| Crystal | Case | Theory | Remark | Result |
|---|---|---|---|---|
| bare Ge(100) p(2×2) surface with tilted dimers | surface Ge atom (bonded to 3 Ge, and to N of the adsorbate; 0.5 Å below the adsorbate-free surface's top heavy atom) beside the adsorbed product of the step ZrCp(NMe2)3 → Zr(C5H5)(NMe2)2* + NMe2*, adsorption density 0.78 nm⁻² | r2SCAN ΔSCF on r2SCAN+rVV10 geometries | its lab check passed, but had no case like this; a 3p hole stands in for the 3d one; the product may have lower forms | BE(Ge 3d5/2) relative to E_vac of the surface prior to adsorption (single-line experimental calibration) 34.14 eV; Ge 3d5/2 binding energy shift relative to the substrate peak 0.34 eV; initial-state part of BE(Ge 3d5/2) − BE(substrate Ge 3d5/2) 0.19 eV; final-state term of ΔE_B(Ge 3d5/2) relative to the substrate peak 0.15 eV |
| Si0.5Ge0.5(100)-p(2×2) (clean, asymmetric-dimer model) | surface Ge atom (bonded to 2 Si and Ge, and to Si of the adsorbate; 0.4 Å below the adsorbate-free surface's top heavy atom) beside reacted trisilylamine (split into SiH3 (on Ge) and H6NSi2 (on Si)), adsorption density 0.82 nm⁻² | PBEsol ΔSCF on r2SCAN+rVV10 geometries | its lab check passed, but had no case like this; one random arrangement of the alloy; a 3p hole stands in for the 3d one; other products may be lower | BE(Ge 3d5/2) relative to E_vac of the surface prior to adsorption (single-line experimental calibration) 34.00 eV; Ge 3d5/2 binding energy shift relative to the substrate peak 0.08 eV |